Calculated properties

Si-N bond breaking by HF(aq) in a cluster model of polysilazane or H-rich silicon nitride (SiH(NH2)2-NHSiH3), plus 3 explicit H2O, etchant conc. 1 M, proceeding associatively / LC-ωPBE-D3(BJ)/SMD//B3LYP-D4 (remark: this method missed its lab check; in ωB97M-V/SMD it lies below a neighboring minimum, so is no barrier from that side) / Gibbs energy ΔG of transition state 2 (transfer of hydrogen) relative to the infinitely separated reactants at 25 °C -13.0 kJ/mol / ΔG‡ of TS4 (H transfer) measured from the separated reactants at 25 °C -37.5 kJ/mol
clean Ru(0001), C atom (in CO; bonded to O, and to Ru of the surface; one of 2 alike) of the adsorbed product of the step W(CO)5* → W(CO)4* + CO* (earlier: W(CO)6 dissociates at its bond to CO), θ = 0.99 nm⁻² / r2SCAN+rVV10 (remark: the product may have lower forms) / C-O bond distance 1.15 angstrom / C–Ru(surf) bond length 1.88 angstrom / z coordinate relative to the highest non-hydrogen atom of the slab without adsorbate 2.0 angstrom
Mo(110) whose terrace holds 8.0 F atoms per nm², etch step *MoOF2 + *F → MoOF3(g) (the Mo is an adatom, and takes F from the terrace), cell area 1.12 nm² / r2SCAN+rVV10 (remark: a structure isn't fully relaxed) / zero-point energy (ZPE) contribution to the barrier height, relative to the path's starting point -0.02 eV
amorphous InGaZnO4 of low density (4.75 g/cm³), O atom (bonded to 1 In, 1 Ga and 1 Zn at 1.83 to 2.13 Å), defect-free, quenched sample 5 / LAK on r2SCAN geometries (remark: such values missed their lab check; a learned potential made the glass; the sign means little, as η is near 1) / ¹⁷O QCC (C_Q) -2.97 MHz
bare (100) face of TiN, bis(cyclopentadienyl)ruthenium adsorbed on a full inhibitor layer of trimethoxy(propyl)silane (bound by Si(nPr)(OMe)3 → SiC5H13O2* + CH3O*; 1.7 per nm²), less one molecule per cell,, supercell area of 1.78 nm² / rev-vdW-DF2//r2SCAN+rVV10 (remark: not checked against measurements) / adsorption energy for molecular (undissociated) adsorption, negative if favourable -0.75 eV
rutile TiO2 with 4 Ti replaced by Sc and 4 by Ta in a supercell of 8 formula units, lowest-energy configuration found, zero stress, space group P-421m, axes of the ideal rutile cell with a ≤ b / LDA (remark: the same calculation in PBEsol on the r2SCAN+rVV10 structure missed its lab check) / ε_∞,aa 5.21 / optical dielectric constant along the b axis 5.21 / high-frequency dielectric constant along c 5.67
Cu (111) / RPBE / work function Φ 4.60 eV
amorphous Al2O3 on amorphous Si3N4, Si atom (bonded to 3 O at 1.62 to 1.65 Å and 1 N at 1.69 Å; 0.1 Å into the amorphous Si3N4 from the interface) in a stack / HSE06 ΔSCF (remark: atoms' shifts narrowly missed their lab check; one small model of the interface; the frozen core made Si's shifts 12% too large in test molecules) / core-level shift (CLS) of Si 2p from its mean binding energy at interior sites of the amorphous Si3N4 1.21 eV
methylated a-SiO2 representing SiOCH, with surface densities of 2.8 nm⁻² for Si-CH3 and 1.4 nm⁻² for OH, reaction O-H* + MoOCl4 → O-MoCl4(OH)*, supercell area of 1.45 nm² / ωB97M-V//r2SCAN+rVV10 (remark: r2SCAN+rVV10 missed its lab check on barriers; one patch of a glass that a learned potential made; the slab may have a lower form) / activation energy E_a referenced to the adsorbed state 1.81 eV / E_TS relative to the separated reactants 0.96 eV
SiCl2 adsorbed on Si(100)-(2×1) with one OH and one H per dimer, all OH on the same side of the row, adsorbed without dissociation, 0.85/nm² / r2SCAN+rVV10 (remark: at best metastable, as a reacted form is lower in r2SCAN+rVV10) / Bader charge on the adsorbate (net, positive for electron loss) 0.03 e / vacuum level shift upon adsorption 0.58 eV
surface reaction CH3C_ads → CH3_ads + C_ads at the Al/Sc-terminated (111) surface of Al3Sc / harmonic transition-state theory on rev-vdW-DF2 (remark: this method missed its lab check on barriers) / base-10 logarithm of the forward reaction rate constant in s⁻¹ at 200 °C -4.2 / base-10 logarithm of the forward reaction rate constant in s⁻¹ at 300 °C -1.0 / base-10 logarithm of the forward reaction rate constant in s⁻¹ at 400 °C 1.2
otherwise H-terminated Si(001)-(2×1), reaction NH3(g) → NH2* + H* (dissociative adsorption) at the two atoms of one dimer (bare Ge and bare Ge), surface supercell of 2.36 nm² / transition-state theory on HSE06-D3(BJ)//r2SCAN+rVV10 (remark: r2SCAN+rVV10 missed its lab check on barriers) / log10(k/s⁻¹) from the adsorbed state at 800 °C 6.7 / log10(k/s⁻¹) from the adsorbed state at 1000 °C 7.6